Computed values

Chinese purple (CuBaSi2O6) (space group I41/acd) was studied in r²SCAN, where its magnetic moment per atom equals 0.00 μB per atom.

Within r²SCAN, InAu2Y3 (space group P4/mmm) is found to have a computed VBM–CBM gap of 0.00 eV.